RbBa2NpO5 in Immm, No. 71 | r2SCAN meta-GGA | distance to the next valence band of its spin: 0.29 eV